Calculations on the surface reaction MoO$_{2}$Br$_{2}$* + SiCl$_{3}$* → MoO$_{2}$Br* + SiBrCl$_{3}$* on an Mo/Si-terminated (110) slab of tetragonal MoSi$_{2}$ with r2SCAN+rVV10//rev-vdW-DF2 (remark: the same calculation in rev-vdW-DF2 missed its lab check) yield a transition-state energy relative to the separately adsorbed reactants of 0.80 eV.
Calculations on the reaction Ru(CH3)Cp(CO)2* + H* → RuCp(CO)2* + CH4* on Ru(0001) precovered with 10.1 H per nm² (1.59 nm² cell) with r2SCAN+rVV10//rev-vdW-DF2 (remark: the same calculation in rev-vdW-DF2 missed its lab check on clean surfaces' barriers; the search may have missed a lower arrangement of the layer) yield a transition-state energy relative to the separately adsorbed reactants of 1.27 eV.
With rev-vdW-DF2, we obtain for the reaction MoH2Cp2* + O* → MoH2(Cp)* + cyclo[CH(O)CHCHCHCH]* on Mo(110) precovered with 6.8 O per nm² (supercell area of 1.75 nm²) (remark: this method missed its lab check on clean surfaces' barriers; an adsorbate's ring lies on the surface, and has nearly left its metal; the barrier may be far too high, as the path may not begin at the reactant's lowest pose; the barrier may be too low, as DFT didn't follow the whole path; DFT didn't follow the whole path) a transition-state energy relative to the separately adsorbed reactants of 1.73 eV.
With RPBE//rev-vdW-DF2, we obtain for the reaction CoCl2* + Si* → CoCl* + SiCl* on Co/Si-terminated CoSi2(110) (remark: the saddle is only one stage's, and another may be higher; DFT didn't follow the whole path) a transition-state energy relative to the separately adsorbed reactants of 0.44 eV.
With optB88-vdW//rev-vdW-DF2, we obtain for the surface reaction CCHCH$_{2}$CHCCH$_{2}$CH$_{2}$CO(ads) + O(ads) → CCHCH$_{2}$CHCCHCH$_{2}$CO(ads) + OH(ads) on Pt(111) (remark: the same calculation in rev-vdW-DF2 missed its lab check) a transition-state energy relative to the separately adsorbed reactants of 1.49 eV.
Calculations on the reaction SiCl* + H* → HCl* + Si* on Si-terminated tetragonal WSi2(112) precovered with 14.5 O per nm² (supercell area of 1.24 nm²) with rev-vdW-DF2 (remark: this method missed its lab check on clean surfaces' barriers; the surface itself rearranges; the layer rearranges into a higher form than its reference, and a lower one may exist; the layer rearranges into a lower form than its reference; the layer has a lower arrangement that the search missed; the barrier may be too high, as the path starts above the reactants' lowest state; may include a further rebuilding of the surface) yield a transition-state energy relative to the separately adsorbed reactants of 2.51 eV.
With r2SCAN+rVV10//rev-vdW-DF2, we obtain for the *Al(N(CH3)2)3 + *RuCl2(CO)3 → *Al(N(CH3)2)3Cl + *RuCl(CO)3 step over the Al–Ru-terminated RuAl (110) facet (remark: the same calculation in rev-vdW-DF2 missed its lab check; the saddle is only one stage's, and another may be higher; a much lower path may exist; DFT didn't follow the whole path; the slab's lower magnetic state isn't used) a transition-state energy relative to the separately adsorbed reactants of 3.30 eV.
With RPBE//rev-vdW-DF2, we obtain for the reaction Ni(Cp)* + H* → Ni* + CpH* on Ni/Si-terminated NiSi(010) (axes b < a < c) (remark: the surface itself rearranges; the saddle is only one stage's, and another may be higher; DFT didn't follow the whole path) a transition-state energy relative to the separately adsorbed reactants of 0.86 eV.
Calculations on the surface step HfF* + H* → Hf* + HF* on Si-terminated HfSi(210) (axes b < c < a) with r2SCAN+rVV10//rev-vdW-DF2 (remark: the same calculation in rev-vdW-DF2 missed its lab check; a lower minimum lies just before the saddle) yield a transition-state energy relative to the separately adsorbed reactants of 2.75 eV.
Calculations on the reaction Al(CH3CH(CH2)CH3)3Cl* + ZrCpCl2* → Al(CH3CH(CH2)CH3)2Cl* + Zr(CH3CH(CH2)CH3)CpCl2* on Al-terminated D023-ZrAl3(110) with optB88-vdW//rev-vdW-DF2 (remark: the same calculation in rev-vdW-DF2 missed its lab check) yield a transition-state energy relative to the separately adsorbed reactants of 1.45 eV.
With rev-vdW-DF2, we obtain for the surface reaction W(C$_{2}$H$_{5}$)Cl$_{5}$(ads) + H(ads) → WCl$_{5}$(ads) + C$_{2}$H$_{6}$(ads) on W(110) (remark: this method missed its lab check; only an estimate, as no saddle converged) a transition-state energy relative to the separately adsorbed reactants of 0.08 eV.
With rev-vdW-DF2, we obtain for the AlCl3* + CuCl* → AlCl4* + Cu* step on the (101) facet of θ-phase CuAl2 with Al/Cu termination (remark: this method missed its lab check) a transition-state energy relative to the separately adsorbed reactants of 0.49 eV.
Calculations on the reaction Ni(CH3CH(CH2)CH3)Cl* + H* → NiCl* + CH3CH(CH3)CH3* on Al-terminated Ni2Al3(10-11) with rev-vdW-DF2 (remark: this method missed its lab check; the path may rise further; only an estimate, as no saddle converged) yield a transition-state energy relative to the separately adsorbed reactants of 1.01 eV.
With r2SCAN+rVV10//rev-vdW-DF2, we obtain for the reaction Ir(MeCp)(cod)* + O* → Ir(cyclo[CH2CH2CHCHCH2CHCHCH])(MeCp)* + OH* on Ir(100) (cod: 1,5-cyclooctadiene) (remark: the same calculation in rev-vdW-DF2 missed its lab check) a transition-state energy relative to the separately adsorbed reactants of 1.04 eV.
Calculations on the reaction Co(tmeda)(C2H5)Cl* + H* → Co(tmeda)Cl* + C2H6* on Co(0001) (tmeda: tetramethylethylenediamine) with rev-vdW-DF2 (remark: this method missed its lab check; the barrier may be far too high, as the path may not begin at the reactant's lowest pose; further bonds break past the saddle) yield a transition-state energy relative to the separately adsorbed reactants of 1.17 eV.
With RPBE//rev-vdW-DF2, we obtain for the reaction Ni(CH2CHCH2)* + H* → Ni* + CH3CHCH2* on Al-terminated NiAl(100) (remark: a lower minimum lies just before the saddle) a transition-state energy relative to the separately adsorbed reactants of 1.35 eV.